Computed values

an O vacancy with added 2 H near the interface of amorphous HfO2 on amorphous SiO2, 0.8 Å into the amorphous SiO2 from interface 1; HISS (remark: one site in one model; the passivant doesn't stay bonded at the defect; an unsure charge correction; the same calculation in HSE06 missed its lab check); E(+4/+2) − E_V, with E_V of amorphous HfO2: 2.37 eV
interstitial hydrogen near the interface between amorphous HfO2 and monolayer MoS2, 0.4 Å deep on the ML MoS2 side of interface 2, +1 charge state bonded to 1 O, -1 charge state bonded to 1 Hf; HSE06+D3(BJ) (remark: one site in one model; one charge is only metastable; this method missed its lab check); E(+1/-1) − E_V, with E_V of amorphous HfO2: 3.92 eV; E_CBM(a-HfO2) − ε(+1/-1): 1.63 eV
extra H atom at an interstitial site near the amorphous HfO2/amorphous Al2O3 interface, 1.1 Å from interface 1 in a-Al2O3, bonded to 1 O for q = +1 and to 1 Al + 1 Hf for q = -1; DFT-r2SCAN (remark: one site in one model; one charge is only metastable; its depth differs with its charge; the same calculation in HSE06 missed its lab check); E(+1/0) − E_V, with E_V of amorphous HfO2: 4.57 eV
Zn substituting for Hf near the a-HfO2/a-In3GaZn2O8 interface, distance to interface 2 = 1.7 Å, in a-HfO2, O coordination number 6; DFT-HSE06 (remark: one site in one model; a metastable level; involves a charge at which the stack's own anions bond to each other; this method missed its lab check); E(0/-1) − E_V, with E_V of amorphous HfO2: 1.94 eV; E_CBM(a-HfO2) − ε(0/-1): 3.61 eV